Calculated properties

tetragonal Na₂Zn₂CSe (P4mm, no. 99) (uniaxial strain ε = -2.4% along [001]) was studied in vdW-DF-cx, where its harmonic mean of the directional hole effective masses equals 0.804 m_0.